Calculated properties

1. Ge_Ru in a-Ru₄₆W₂₈N₂₆, mean over sites: PBEsol on r2SCAN geometries (remark: not checked against measurements; a learned potential made the glass; only 2 sites gave a value; sites were chosen for an easy hop of the host's atom) energy gained on bringing a Ru vacancy from far away to a neighbouring site 0.34 eV